{"compound": "low-density amorphous InGaZnO4 (5.24 g/cm³)", "system": "O atom (neighbours Zn at 1.92 Å (which has 3 O), Zn at 1.94 Å (4 O), In at 2.08 Å (5 O); 2.77 Å from the defect) at interstitial H (charge -1; as H on metal; nearest metals Zn at 1.8 Å, In at 1.9 Å, In at 2.8 Å, Ga at 2.8 Å and In at 3.1 Å)", "method": "r²SCAN", "remark": "such values missed their lab check; a learned potential made the glass; usually not the lowest form at this charge", "C_Q(¹⁷O) [MHz]": 3.72, "asymmetry η_Q of the quadrupole coupling tensor": 0.82}
{"compound": "Fe interstitial inside the layer of free-standing monolayer 2H-MoTe2", "method": "rev-vdW-DF2", "remark": "such values missed their lab check", "(−/0) level relative to the valence band maximum [eV]": 1.24, "(−/0) level's depth below the conduction band minimum [eV]": -0.14, "(0/-1) charge transition level relative to the vacuum level [eV]": -3.84, "(2−/−) level relative to the valence band maximum [eV]": 2.06, "(2−/−) level's depth below the conduction band minimum [eV]": -0.95, "(-1/-2) charge transition level relative to the vacuum level [eV]": -3.02}